Within r2SCAN+rVV10, C7H6BrNO [P212121] is found to have an electron effective mass m* of 8.70 m_0.
Within DFT-r2SCAN, the Pd-Cu-Ag compound Pd4Cu2Ag3 [C2/m] is found to have a nearest-neighbour bond length d(Pd–Cu) of 2.72 Å and a nearest-neighbour bond length d(Pd–Ag) of 2.73 Å.
SrBi(CO3)2 [C2/c] was studied in DFT-r2SCAN, where its strontium electric field gradient (Vzz) equals 4.18 ×10²¹ V/m², its asymmetry parameter η of the Sr EFG tensor equals 0.59, its magnitude of e²qQ/h at the Sr site equals 30.8 MHz, its Sr NQR frequency ν_NQR (highest line) equals 4.99 MHz, its bismuth electric field gradient (Vzz) equals -144 ×10²¹ V/m² and its asymmetry parameter η of the Bi EFG tensor equals 0.05.
titanium copper oxide (Ti3CuO) [Cmcm] was studied in DFT-r2SCAN, where its 3d orbital population per Ti atom (occupied states) equals 2.9, its centroid of the occupied Ti 3d PDOS (EF = 0) equals -1.78 eV, its 3d orbital population per Cu atom (occupied states) equals 9.6, its centroid of the occupied Cu 3d PDOS (EF = 0) equals -3.73 eV, its 2p orbital population per O atom (occupied states) equals 4.9 and its centroid of the occupied O 2p PDOS (EF = 0) equals -7.80 eV.
sodium lithium beryllium fluoride (NaLiBeF4) [Pnma] was studied in DFT-r2SCAN, where its energy above the hull (EAH) equals 0.0 meV per atom, its E_coh equals 4.72 eV per atom and its mass per unit volume equals 2.54 g/cc.
AlPSe4 [I222] was studied in r2SCAN + SOC, where its valence-band spin splitting equals 25 meV, its conduction-band spin splitting equals 0.00 meV and its k-linear conduction-band spin-splitting coefficient equals 0.05 eV Å.
the V-W-Mo compound V3WMo3 [P21/m] was studied in DFT-r2SCAN, where its nearest-neighbour bond length d(W–Mo) equals 2.62 Å, its nearest-neighbour bond length d(V–Mo) equals 2.63 Å and its nearest-neighbour bond length d(V–W) equals 2.63 Å.
Within r2SCAN+rVV10, cesium barium yttrium chloride (CsBa2YCl8) [P2/m] is found to have a VBM-referenced center of mass of the occupied Cl 3p partial DOS of -1.49 eV.
Sn-119 Mossbauer data on Pd-Sn compound PdSn3 [Cmcm] was studied in DFT-r2SCAN, where its average Mössbauer isomer shift (IS) referenced to CaSnO3 or SnO2 equals 2.66 mm/s.
Mg2(SO3)(SO4) [P-1] was studied in r2SCAN shifted to the HSE06 gap, where its photon energy at which the direct absorption coefficient reaches 1 μm⁻¹ equals 6.77 eV, its theoretical absorption onset relative to the band gap equals 0.16 eV, its photon energy at which the direct absorption coefficient reaches 10 μm⁻¹ equals 6.94 eV, its direct contribution to the absorption coefficient at 589 nm equals 0.00 per μm and its ideal PCE at 0.5 μm absorber thickness (direct transitions only) equals 0.0 %.
Within DFT-r2SCAN, the Sc-Pd-Ga compound Sc5PdGa2 [I4/mcm] is found to have a magnitude of e²qQ/h at the Ga site of 15.0 MHz and a Ga NQR frequency ν_NQR (highest line) of 8.62 MHz.
Within r2SCAN+rVV10, CsPuSeF2 [Cmcm] is found to have a mean atomic volume of 25.3 Å³/atom.
Y8Ir [P-62m] was studied in DFT-r2SCAN, where its net spin moment equals 0.22 μB/atom.
yttrium cobalt silicide (Y3CoSi2) [Pnma] was studied in DFT-r2SCAN, where its net spin moment equals 0.02 μB/atom.
MoNiAu2 [P4mm] was studied in DFT-r2SCAN, where its theoretical E_gap equals 0.00 eV.
C18H26N2O10P2 [P-1] was studied in r2SCAN+rVV10, where its theoretical min. direct gap equals 3.47 eV.
Within DFT-r2SCAN, ordered Y2Ge0.25Si0.75Se [R-3m] is found to have an unscreened plasma energy of the conduction electrons of 2.06 eV, a minimum unscreened plasma energy over polarizations of 1.83 eV, an energy of the lowest-lying plasmon of 15.48 eV, an αs (opaque sample) of 61 %, a visible light transmission (VLT) through a 10 nm film of 43 % and a hyperbolic bandwidth of 0.00 eV.
rubidium silver cobalt chloride (RbAgCo2Cl6) [C2/c] was studied in r2SCAN+U+rVV10, where its ⟨μ_spin(Co)⟩ including induced moments equals 3 μB.
Within DFT-r2SCAN, the Zr-Ti-Zn compound ZrTi3Zn [P-1] is found to have a net spin moment of 0.00 μB/atom.
barium palladium silicide (BaPdSi3) [I4mm] was studied in DFT-r2SCAN, where its imaginary part of the dielectric constant due to interband transitions at 3 eV equals 18 and its imaginary part of the dielectric constant due to interband transitions at 5 eV equals 7.5.
zirconium gold nitride (Zr3AuN) [Pm-3m] was studied in DFT-r2SCAN, where its formation energy equals -1.07 eV per atom.
Within r2SCAN+rVV10, Sb-121 Mossbauer data on LiSbAt4 [C2/m] is found to have a δ(Sb) relative to InSb of -7.66 mm/s, a Mössbauer quadrupole coupling of antimony of 4.58 mm/s, an antimony electric field gradient (Vzz) of -10.4 ×10²¹ V/m² and an asymmetry parameter η of the Sb EFG tensor of 0.14.
Within r2SCAN+U, thallium strontium neptunium bromide (TlSrNpBr6) [P-31c] is found to have a thallium electric field gradient (Vzz) of 1.33 ×10²¹ V/m², an asymmetry parameter η of the Tl EFG tensor of 0.00, a strontium electric field gradient (Vzz) of 1.71 ×10²¹ V/m², an asymmetry parameter η of the Sr EFG tensor of 0.00, a magnitude of e²qQ/h at the Sr site of 12.6 MHz and a Sr NQR frequency ν_NQR (highest line) of 2.10 MHz.
AuSn2As3 [Cc] was studied in r2SCAN+rVV10, where its centroid of the occupied As 4s PDOS (EF = 0) equals -11.57 eV, its 4p orbital population per As atom (occupied states) equals 3.6 and its centroid of the occupied As 4p PDOS (EF = 0) equals -3.77 eV.
Within DFT-r2SCAN, Sc8Ge3SeS4 [R-3m] is found to have a 4p orbital population per Se atom (occupied states) of 4.7, a centroid of the occupied Se 4p PDOS (EF = 0) of -4.85 eV, a 3p orbital population per S atom (occupied states) of 4.8 and a centroid of the occupied S 3p PDOS (EF = 0) of -5.11 eV.
Within DFT-r2SCAN, Hf4Mn3Ir [Pmmm] is found to have a theoretical fundamental gap including spin–orbit effects of 0.00 eV.
tetragonal CsSnBr3 was studied in r2SCAN+rVV10 shifted to the HSE06 gap, where its long-wavelength refractive index equals 2.40, its clamped-ion dielectric permittivity ε(∞) equals 5.76, its refractive index at 589 nm equals 2.62, its long-wavelength Δn equals 0.137, its double refraction for 589 nm light equals 0.099 and its photon energy at which the direct absorption coefficient reaches 1 μm⁻¹ equals 1.07 eV.
the Y-Ir-Sn compound YIr4Sn6 [I-42m] was studied in DFT-r2SCAN, where its reflectivity at 450 nm equals 47 %, its reflectivity at 550 nm equals 43 %, its reflectivity at 633 nm equals 41 % and its reflectivity at 650 nm equals 41 %.
potassium zinc bromide (K2ZnBr4) [P21/m] was studied in r2SCAN + SOC, where its r2SCAN band gap with spin-orbit coupling equals 4.26 eV.
Within DFT-r2SCAN, Ca2MnNi4Ge3 [P-4m2] is found to have a C11 of 156 GPa, a C12 of 60.8 GPa, a C13 of 89.5 GPa, a C33 of 147 GPa, a C44 of 50.8 GPa and a C66 of 34.3 GPa.
K2ClF6 [C2/m] was studied in DFT-r2SCAN, where its formation energy equals -1.69 eV per atom.
the Ti-Ir-Pd compound Ti2IrPd5 [Pbam] was studied in DFT-r2SCAN, where its nearest-neighbour bond length d(Ti–Ir) equals 2.66 Å, its nearest-neighbour bond length d(Ti–Pd) equals 2.69 Å and its minimum Pd–Pd interatomic distance equals 2.73 Å.